{"compound": "hexagonal La₂O₃", "system": "Mn atom occupying a La lattice site, charge -1, spin 5/2, about C3v symmetry, nucleus: La with 7 O at 2.39 to 2.73 Å, 5.83 Å from the atom with the most spin, mean of 3 alike", "method": "DD-PBE0 on HSE06 geometries", "net spin on the atom (in its Voronoi cell) [electrons]": 0.001}
{"compound": "bare Pt(111) substrate", "system": "ordered monolayer of the carboxylic acid C12H25NO2 (R-COOH → RCOO* + ½ H2, R = 11-aminoundecyl)", "method": "optB88-vdW on rev-vdW-DF2 geometries", "remark": "this kind of calculation missed its lab check", "packing density with the lowest energy per molecule (out of 3.75, 4.28 and 5) [molecules/nm²]": 5.00}
{"compound": "adsorbate-free Mo(110)", "system": "band of the skeletal bend at C bonded to two C, Mo and N (mixed with the skeletal bend at CH bonded to two C and two Mo; the 2nd highest in wavenumber of 3 such; one mode per cell) at the reacting site after the step aniline → NHPh* + H* (aniline dissociates at a bond to H), A_cell = 1.1 nm²", "method": "rev-vdW-DF2", "remark": "not checked against measurements; the product may have lower forms", "infrared intensity (per cell, field normal to the surface) [km/mol]": 0.2}
{"compound": "NbAl3", "space_group": "I4/mmm", "system": "Cl trapped at a vacancy of Al, the lowest of the inequivalent Al sites, Cl next to 4 Nb and 8 Al", "method": "r²SCAN", "remark": "not checked against measurements", "binding energy of interstitial Cl to the vacancy (positive if they attract, without zero-point energy) [eV]": 4.57, "binding energy of interstitial Cl to the vacancy (positive if they attract, with zero-point energy) [eV]": 4.59}
{"compound": "HfSiO4", "space_group": "I41/amd", "system": "Si on Hf's site next to a vacancy of O, charge -1, spin 1/2, about C1 symmetry, nucleus: O with 2 Si at 1.65 to 1.75 Å and 1 Hf at 2.35 Å, 1.75 Å from the atom with the most spin", "method": "HSE", "principal ¹⁷O hyperfine value (smallest in size) [MHz]": -68.5, "principal ¹⁷O hyperfine value (middle in size) [MHz]": -68.8, "principal ¹⁷O hyperfine value (largest in size) [MHz]": -92.4, "core-polarization part of the isotropic ¹⁷O hyperfine coupling [MHz]": 4.97}
{"compound": "cubic O₃Y₂", "space_group": "Ia-3, no. 206", "system": "defect pair of a N atom occupying an O lattice site and an Y vacancy, charge -1, spin 1/2, on the Y site with 6 O at a mean 2.28 Å, about C1 symmetry, nucleus: Y with 6 O at 2.24 to 2.33 Å, 5.0 Å from the atom with the most spin", "method": "r²SCAN on HSE06 geometries", "remark": "this charge is never the stable one", "net spin on the atom (in its Voronoi cell) [electrons]": 0.001}
{"compound": "reaction chd* → cyclo[CH2CHCHCHCHCH]* + H* on Ru(0001) precovered with 0.6 cymene per nm²", "system": "1.59 nm² cell, chd: 1,3-cyclohexadiene, cymene: p-cymene", "method": "rev-vdW-DF2", "C-H distance in the transition state (breaking bond) [Å]": 1.38, "magnitude of the transition state's imaginary frequency (rigid slab) [cm-1]": 530, "net Bader charge on the adsorbate in the transition state [e]": -0.43}
{"compound": "C", "space_group": "Fd-3m", "system": "N on C's site next to Sn on C's site, in its lowest form at each charge", "method": "DD-r²SCAN", "relaxation volume (charge 0) [Å³]": 17.9, "slope of the formation energy with tensile biaxial strain in the (001) plane (charge 0, minimum over orientations) [meV/%]": -1017, "slope of the formation energy with tensile biaxial strain in the (001) plane (charge 0, maximum over orientations) [meV/%]": -776, "slope of the formation energy with tensile strain under uniaxial stress along [110] (charge 0, minimum over orientations) [meV/%]": -584, "slope of the formation energy with tensile strain under uniaxial stress along [110] (charge 0, maximum over orientations) [meV/%]": -363}